Computed values

We ran HSE06 on a chlorine atom occupying an oxygen lattice site in cubic yttrium oxide (space group Ia-3) (charge -1, spin 1, about C1 symmetry, nucleus: Y with 6 O at 2.27 to 2.33 Å, 3.62 Å from the atom with the most spin) (remark: hardly checked against measurements for such a metal; the orbital term is left out, and may be large; the isotropic part lacks core polarization) and found that its smallest-magnitude principal component of A(⁸⁹Y) is -11.1 MHz, its intermediate-magnitude principal component of A(⁸⁹Y) is -11.2 MHz and its largest-magnitude principal value of the ⁸⁹Y hyperfine tensor is -13.3 MHz.